Calculated properties

Mg3Zn3HfO8 (space group C2/m); r²SCAN+D3(BJ); static k value 16.5
Zr5TiN6 (space group P-3m1); rMS-RPBEl; ΔEf -1.61 eV atom⁻¹